Crystal  Symmetry  Case  Method  Result
TeSe3O  P1  +3% biaxial strain in the (001) plane  GGA-PBEsol  lattice parameter a 4.182 Å; cell parameter along the b axis 6.425 Å; c-axis length 9.650 Å; crystal density 5.045 g cm⁻³; mean distance to the closest neighbouring atom 2.229 Å; shortest Se nearest-neighbour distance 2.327 Å
Ni₂MoCrTi₄  P4/mmm, No. 123  -  r²SCAN  lattice parameter a 4.334 Å; c-axis length 5.990 Å; crystal density 6.743 g cm⁻³; mean distance to the closest neighbouring atom 2.631 Å
YLuN2  P-3m1  at 12 GPa  r²SCAN  lattice parameter a 3.343 Å; c-axis length 16.39 Å; crystal density 9.170 g cm⁻³; mean distance to the closest neighbouring atom 2.361 Å; shortest Lu nearest-neighbour distance 2.345 Å; distance from Lu to its farthest first-shell neighbor 2.346 Å
GaIn₂P₃  Immm, No. 71  -  r²SCAN  lattice parameter a 3.791 Å; cell parameter along the b axis 5.391 Å; c-axis length 11.42 Å; crystal density 5.582 g cm⁻³; mean distance to the closest neighbouring atom 2.646 Å
CaCu3O4  Cmmm  -  r²SCAN  lattice parameter a 5.421 Å; cell parameter along the b axis 10.83 Å; c-axis length 3.271 Å; crystal density 5.097 g cm⁻³; mean distance to the closest neighbouring atom 1.990 Å; shortest O nearest-neighbour distance 1.917 Å
C4H6N2Te2Ge  Pmmn  at 1 GPa  r2SCAN+D3(BJ)  lattice parameter a 7.629 Å; cell parameter along the b axis 10.46 Å; c-axis length 5.552 Å; crystal density 3.074 g cm⁻³; mean distance to the closest neighbouring atom 1.279 Å; shortest Ge nearest-neighbour distance 1.870 Å
PbRhHf  Pnma, No. 62  -0.75% uniaxial strain parallel to [100]  r²SCAN  lattice parameter a 6.894 Å; cell parameter along the b axis 4.276 Å; c-axis length 8.197 Å; crystal density 13.43 g cm⁻³; mean distance to the closest neighbouring atom 2.750 Å; shortest Hf nearest-neighbour distance 2.733 Å
CSe₂  Pa3̄, No. 205  at p = 1.5 GPa  r2SCAN+rVV10  lattice parameter a 6.776 Å; crystal density 3.629 g cm⁻³; mean distance to the closest neighbouring atom 1.690 Å; shortest C nearest-neighbour distance 1.690 Å; distance from C to its farthest first-shell neighbor 1.690 Å; (V − V0)/V0 -11.69 %
In₃Sr₇O₂  Cmmm, No. 65  +2% uniaxial strain parallel to [100]  r²SCAN  lattice parameter a 5.232 Å; cell parameter along the b axis 25.34 Å; c-axis length 5.237 Å; crystal density 4.735 g cm⁻³; mean distance to the closest neighbouring atom 2.794 Å; shortest In nearest-neighbour distance 3.399 Å
Nb₂Ta₂CN₃  Cm, No. 8  -2% uniaxial strain parallel to [100]  r²SCAN  lattice parameter a 11.98 Å; cell parameter along the b axis 3.009 Å; c-axis length 5.183 Å; crystal density 11.73 g cm⁻³; mean distance to the closest neighbouring atom 2.176 Å; shortest Ta nearest-neighbour distance 2.165 Å
Nb₃TaAs₂P₂  Cm, No. 8  -  r²SCAN  lattice parameter a 12.07 Å; cell parameter along the b axis 3.391 Å; c-axis length 6.796 Å; crystal density 8.346 g cm⁻³; mean distance to the closest neighbouring atom 2.554 Å; conventional unit-cell parameter β 106.2 °
C₅H₄N₂Se₂  P2₁/m, No. 11  -  r2SCAN+D3(BJ)  lattice parameter a 6.803 Å; cell parameter along the b axis 5.626 Å; c-axis length 8.200 Å; crystal density 2.711 g cm⁻³; mean distance to the closest neighbouring atom 1.259 Å; conventional unit-cell parameter β 102.6 °